DFT results

| compound | system | theory | remark | binding energy (positive if bound) relative to interstitial F 5.8 Å into the amorphous In2O3 (Fermi level at the VBM of amorphous In2O3) [eV] | binding energy (positive if bound) relative to interstitial F 5.8 Å into the amorphous In2O3 (Fermi level at mid-gap of amorphous In2O3) [eV] | binding energy (positive if bound) relative to interstitial F 5.8 Å into the amorphous In2O3 (Fermi level at the CBM of amorphous In2O3) [eV] |
|---|---|---|---|---|---|---|
| C_O + F near the interface of amorphous HfO₂ on amorphous In₂O₃ | 6.4 Å into the amorphous In2O3 from interface 1 | r2SCAN | one site in one model; includes a wider rearrangement of the stack; an unsure charge correction; not checked against measurements | -2.48 | -1.54 | -1.54 |